Simulation summary

GaP/Al0.8125Ga0.1875As0.1875P0.8125 on GaP(001); HSE06+SOC; CBO (Al0.8125Ga0.1875As0.1875P0.8125 relative to GaP): -0.482 eV; VBO (GaP relative to Al0.8125Ga0.1875As0.1875P0.8125): 0.307 eV; computed energy gap of GaP: 2.22 eV; computed energy gap of Al0.8125Ga0.1875As0.1875P0.8125: 2.04 eV
β-In0.25Ga1.75O3/β-Ga2O3 heterostructure on a (010) β-Al0.75In0.5Ga0.75O3 substrate; a dielectric-dependent hybrid+SOC; CBO (β-Ga2O3 relative to β-In0.25Ga1.75O3): 0.184 eV; computed energy gap of β-In0.25Ga1.75O3: 4.74 eV; computed energy gap of β-Ga2O3: 4.87 eV
InAs0.6875Sb0.3125/InAs heterostructure on a (001) Al0.75Ga0.25Sb substrate; HSE06+SOC (remark: a layer has next to no gap); CBO (InAs relative to InAs0.6875Sb0.3125): -0.0898 eV; VBO (InAs0.6875Sb0.3125 relative to InAs): 0.282 eV; computed energy gap of InAs: 0.198 eV
β-Al1.25In0.5Ga0.25O3/β-Al1.5In0.5O3 heterostructure on a (−201) β-Ga2O3 substrate; a dielectric-dependent hybrid+SOC; CBO (β-Al1.5In0.5O3 relative to β-Al1.25In0.5Ga0.25O3): 0.379 eV; computed energy gap of β-Al1.25In0.5Ga0.25O3: 5.59 eV; computed energy gap of β-Al1.5In0.5O3: 6.11 eV
GaAs/In0.25Al0.125Ga0.625As on GaAs(001); HSE06+SOC; CBO (In0.25Al0.125Ga0.625As relative to GaAs): -0.109 eV; VBO (GaAs relative to In0.25Al0.125Ga0.625As): -0.0397 eV; computed energy gap of GaAs: 1.30 eV; computed energy gap of In0.25Al0.125Ga0.625As: 1.16 eV
InAs0.5P0.5/In0.4375Al0.0625Ga0.5As on InP(001); HSE06+SOC; CBO (In0.4375Al0.0625Ga0.5As relative to InAs0.5P0.5): 0.0304 eV; VBO (InAs0.5P0.5 relative to In0.4375Al0.0625Ga0.5As): -0.114 eV; computed energy gap of InAs0.5P0.5: 0.834 eV; computed energy gap of In0.4375Al0.0625Ga0.5As: 0.751 eV
In0.125Ga0.875As/In0.125Al0.3125Ga0.5625As heterostructure on a (001) InP substrate; HSE06+SOC; CBO (In0.125Al0.3125Ga0.5625As relative to In0.125Ga0.875As): 0.316 eV; VBO (In0.125Ga0.875As relative to In0.125Al0.3125Ga0.5625As): 0.174 eV; computed energy gap of In0.125Ga0.875As: 0.616 eV; computed energy gap of In0.125Al0.3125Ga0.5625As: 1.11 eV
In0.625Al0.375As0.9375Sb0.0625/In0.75Ga0.25As heterostructure on a (110) InAs0.9375Sb0.0625 substrate; HSE06+SOC; CBO (In0.75Ga0.25As relative to In0.625Al0.375As0.9375Sb0.0625): -0.404 eV; VBO (In0.625Al0.375As0.9375Sb0.0625 relative to In0.75Ga0.25As): -0.101 eV; computed energy gap of In0.625Al0.375As0.9375Sb0.0625: 0.611 eV; computed energy gap of In0.75Ga0.25As: 0.106 eV
Si0.59375Ge0.40625/Si0.9375Sn0.0625 heterostructure on a (001) Si0.9375Sn0.0625 substrate; HSE06+SOC; CBO (Si0.9375Sn0.0625 relative to Si0.59375Ge0.40625): -0.200 eV; VBO (Si0.59375Ge0.40625 relative to Si0.9375Sn0.0625): 0.175 eV; computed energy gap of Si0.59375Ge0.40625: 0.984 eV; computed energy gap of Si0.9375Sn0.0625: 0.959 eV
In0.25Al0.125Ga0.625As/AlAs0.75Sb0.25 heterostructure on a (001) GaAs substrate; HSE06+SOC; CBO (AlAs0.75Sb0.25 relative to In0.25Al0.125Ga0.625As): 0.153 eV; VBO (In0.25Al0.125Ga0.625As relative to AlAs0.75Sb0.25): 0.0968 eV; computed energy gap of In0.25Al0.125Ga0.625As: 1.16 eV; computed energy gap of AlAs0.75Sb0.25: 1.41 eV
β-In0.25Ga1.75O3/β-Al0.5In0.5GaO3 heterostructure on a (001) β-Ga2O3 substrate; a dielectric-dependent hybrid+SOC; CBO (β-Al0.5In0.5GaO3 relative to β-In0.25Ga1.75O3): 0.117 eV; computed energy gap of β-In0.25Ga1.75O3: 4.86 eV; computed energy gap of β-Al0.5In0.5GaO3: 4.81 eV
GaN/In0.0625Al0.0625Ga0.875N heterostructure on a (10−10) GaN substrate; HSE06+SOC; CBO (In0.0625Al0.0625Ga0.875N relative to GaN): -0.0874 eV; computed energy gap of GaN: 3.22 eV; computed energy gap of In0.0625Al0.0625Ga0.875N: 3.10 eV
Al0.4375Ga0.5625N/GaN heterostructure on a (0001) GaN substrate; HSE06+SOC; CBO (GaN relative to Al0.4375Ga0.5625N): -0.494 eV; computed energy gap of Al0.4375Ga0.5625N: 4.00 eV; computed energy gap of GaN: 3.22 eV
Si0.15625Ge0.84375/Ge on Ge(001); HSE06+SOC; CBO (Ge relative to Si0.15625Ge0.84375): -0.0286 eV; VBO (Si0.15625Ge0.84375 relative to Ge): -0.0992 eV; computed energy gap of Si0.15625Ge0.84375: 0.844 eV; computed energy gap of Ge: 0.716 eV
Al0.5Ga0.5As0.125P0.875/Al0.8125Ga0.1875As heterostructure on a (001) GaAs substrate; HSE06+SOC; CBO (Al0.8125Ga0.1875As relative to Al0.5Ga0.5As0.125P0.875): 0.249 eV; VBO (Al0.5Ga0.5As0.125P0.875 relative to Al0.8125Ga0.1875As): -0.0826 eV; computed energy gap of Al0.5Ga0.5As0.125P0.875: 1.80 eV; computed energy gap of Al0.8125Ga0.1875As: 1.97 eV
GaAs0.5Sb0.5/In0.0625Ga0.9375As0.4375Sb0.5625 heterostructure on a (001) InAs substrate; HSE06+SOC; CBO (In0.0625Ga0.9375As0.4375Sb0.5625 relative to GaAs0.5Sb0.5): -0.00162 eV; VBO (GaAs0.5Sb0.5 relative to In0.0625Ga0.9375As0.4375Sb0.5625): 0.00256 eV; computed energy gap of GaAs0.5Sb0.5: 0.299 eV; computed energy gap of In0.0625Ga0.9375As0.4375Sb0.5625: 0.300 eV
Al0.875Ga0.125As/In0.25Ga0.75P heterostructure on a (001) Al0.625Ga0.375As substrate; HSE06+SOC; CBO (In0.25Ga0.75P relative to Al0.875Ga0.125As): 0.0399 eV; VBO (Al0.875Ga0.125As relative to In0.25Ga0.75P): -0.128 eV; computed energy gap of Al0.875Ga0.125As: 1.98 eV; computed energy gap of In0.25Ga0.75P: 1.89 eV
ZnS0.1875Se0.8125/Zn0.4375Mg0.5625S heterostructure on a (110) Zn0.4375Mg0.5625S substrate; HSE06+SOC; CBO (Zn0.4375Mg0.5625S relative to ZnS0.1875Se0.8125): 0.276 eV; VBO (ZnS0.1875Se0.8125 relative to Zn0.4375Mg0.5625S): 1.18 eV; computed energy gap of ZnS0.1875Se0.8125: 2.48 eV; computed energy gap of Zn0.4375Mg0.5625S: 3.94 eV
SrZrO3/PbSnO3 on PbSnO3(001); a dielectric-dependent hybrid+SOC (remark: this method failed a lab check: barrier for electrons); CBO (PbSnO3 relative to SrZrO3): -1.87 eV
Ge/Si heterostructure on a (001) Si0.5625Ge0.4375 substrate; HSE06+SOC; CBO (Si relative to Ge): -0.658 eV; VBO (Ge relative to Si): 0.820 eV; computed energy gap of Ge: 0.672 eV; computed energy gap of Si: 0.835 eV; vs measured: the interface of Si with Ge: conduction band offset 0.24 eV (in size, 298 K, n-Ge on p-Si heterojunction, capacitance-voltage), valence band offset 0.21 eV (in size, 298 K, n-Ge on p-Si heterojunction, capacitance-voltage)
BiScO3/BaTiO3 heterostructure on a (001) BaTiO3 substrate; a dielectric-dependent hybrid+SOC (remark: this method failed a lab check: barrier for electrons); CBO (BaTiO3 relative to BiScO3): -1.02 eV
In0.375Ga0.625As0.4375Sb0.5625/Al0.25Ga0.75As0.5Sb0.5 heterostructure on a (001) InAs0.875P0.125 substrate; HSE06+SOC; CBO (Al0.25Ga0.75As0.5Sb0.5 relative to In0.375Ga0.625As0.4375Sb0.5625): 0.287 eV; VBO (In0.375Ga0.625As0.4375Sb0.5625 relative to Al0.25Ga0.75As0.5Sb0.5): 0.0599 eV; computed energy gap of In0.375Ga0.625As0.4375Sb0.5625: 0.355 eV; computed energy gap of Al0.25Ga0.75As0.5Sb0.5: 0.702 eV
K0.5Na0.5Ta0.5Nb0.5O3/BiGaO3 heterostructure on a (001) K0.5Na0.5Ta0.5Nb0.5O3 substrate; a dielectric-dependent hybrid+SOC (remark: this method failed a lab check: barrier for electrons); CBO (BiGaO3 relative to K0.5Na0.5Ta0.5Nb0.5O3): 0.444 eV
ZnS0.8125Te0.1875/ZnSe heterostructure on a (110) ZnSe substrate; HSE06+SOC; CBO (ZnSe relative to ZnS0.8125Te0.1875): 0.0538 eV; VBO (ZnS0.8125Te0.1875 relative to ZnSe): 0.160 eV; computed energy gap of ZnS0.8125Te0.1875: 2.11 eV; computed energy gap of ZnSe: 2.32 eV
GaAs/MgS on Ge(110); HSE06+SOC (remark: this method failed a lab check: barrier for electrons); CBO (MgS relative to GaAs): 0.539 eV
In0.375Al0.125Ga0.5As/In0.5625Al0.375Ga0.0625As on InP(110); HSE06+SOC; CBO (In0.5625Al0.375Ga0.0625As relative to In0.375Al0.125Ga0.5As): 0.210 eV; VBO (In0.375Al0.125Ga0.5As relative to In0.5625Al0.375Ga0.0625As): 0.163 eV; computed energy gap of In0.375Al0.125Ga0.5As: 0.803 eV; computed energy gap of In0.5625Al0.375Ga0.0625As: 1.18 eV
ZnO/Mg0.1875Cd0.25Zn0.5625O heterostructure on a (0001) ZnO substrate; HSE06+SOC; CBO (Mg0.1875Cd0.25Zn0.5625O relative to ZnO): -0.326 eV; computed energy gap of ZnO: 2.47 eV; computed energy gap of Mg0.1875Cd0.25Zn0.5625O: 2.24 eV
In0.5Al0.3125Ga0.1875Sb/GaSb heterostructure on a (001) GaSb substrate; HSE06+SOC; CBO (GaSb relative to In0.5Al0.3125Ga0.1875Sb): -0.164 eV; VBO (In0.5Al0.3125Ga0.1875Sb relative to GaSb): -0.000855 eV; computed energy gap of In0.5Al0.3125Ga0.1875Sb: 0.754 eV; computed energy gap of GaSb: 0.589 eV
Al0.6875Ga0.3125P/Al0.375Ga0.625P heterostructure on a (110) GaP substrate; HSE06+SOC; CBO (Al0.375Ga0.625P relative to Al0.6875Ga0.3125P): 0.187 eV; VBO (Al0.6875Ga0.3125P relative to Al0.375Ga0.625P): -0.172 eV; computed energy gap of Al0.6875Ga0.3125P: 2.19 eV; computed energy gap of Al0.375Ga0.625P: 2.21 eV
In0.3125Al0.6875As0.6875P0.3125/InP heterostructure on a (001) In0.75Al0.25As0.1875P0.8125 substrate; HSE06+SOC; CBO (InP relative to In0.3125Al0.6875As0.6875P0.3125): -0.450 eV; VBO (In0.3125Al0.6875As0.6875P0.3125 relative to InP): 0.00954 eV; computed energy gap of In0.3125Al0.6875As0.6875P0.3125: 1.84 eV; computed energy gap of InP: 1.40 eV
GaSb/In0.75Al0.0625Ga0.1875As0.8125Sb0.1875 on GaSb(001); HSE06+SOC; CBO (In0.75Al0.0625Ga0.1875As0.8125Sb0.1875 relative to GaSb): -0.755 eV; VBO (GaSb relative to In0.75Al0.0625Ga0.1875As0.8125Sb0.1875): 0.400 eV; computed energy gap of GaSb: 0.589 eV; computed energy gap of In0.75Al0.0625Ga0.1875As0.8125Sb0.1875: 0.234 eV
Al0.75Ga0.25N/In0.375Al0.625N heterostructure on a (0001) GaN substrate; HSE06+SOC; CBO (In0.375Al0.625N relative to Al0.75Ga0.25N): -1.32 eV; computed energy gap of Al0.75Ga0.25N: 4.54 eV